First-principles data

compound, symmetry, case, functional, result
BaZnB2O5, C2, -, r²SCAN, powder d 1.69 pm/V; largest d with pump and harmonic polarised alike 2.81 pm/V; Miller ratio 0.256 pm/V
rock-salt LaTe, "Fm-3m, No. 225", -, PBEsol + spin-orbit coupling, plasma energy 5.0 eV; root mean square Fermi speed 0.65 ×10⁶ m/s; states of both spins at Fermi level 0.73 per eV per atom; electron phonon coupling lambda 0.40; transport electron phonon coupling 0.51; phonon energy below which half of the transport coupling lies 9.3 meV
CoSb2-type IrN2, -, electron transport, HSE06 + spin-orbit coupling, Seebeck coefficient at 900 K (doping 1e+18 per cm³) -337 μV/K; Seebeck coefficient at 900 K (doping 1e+19 per cm³) -598 μV/K; Seebeck coefficient at 900 K (doping 1e+20 per cm³) -409 μV/K; Seebeck coefficient at 900 K (doping 1e+21 per cm³) -220 μV/K
SrPt4As6, C2/c, electrons, HSE06 + spin-orbit coupling, highest power factor over relaxation time (300 K) 5.3 ×10¹⁰ W/(m K² s); highest power factor over relaxation time (600 K) 14 ×10¹⁰ W/(m K² s); highest power factor over relaxation time (900 K) 25 ×10¹⁰ W/(m K² s)